Computed values

CoPd2Ni in Pmm2, #25 was studied in PBE, where its calculated band gap E_g equals 0.00 eV.

β-ZrSi in Cmcm, #63 was studied in PBEsol, where its calculated band gap E_g equals 0.00 eV. Measurements on ZrSi (phase not stated) find a band gap of 0 eV (metallic, no gap).